Formula	Functional	Remark	Reaction enthalpy ΔH$_r$ (298 K) [kJ/mol]
TaF$_5$ + GeH$_4$ → TaHF$_4$ + GeH$_3$F (gas-phase ligand exchange)	PBE0-D3(BJ)//ωB97X-D3(BJ)	not checked against measurements	118.2
the gas-phase ligand exchange SiF2(CH2CH3)2 + Zn(C2H5)2 → SiF(CH2CH3)3 + Zn(C2H5)F	PW6B95-D3(BJ)//ωB97X-D3(BJ)	not checked against measurements	38.8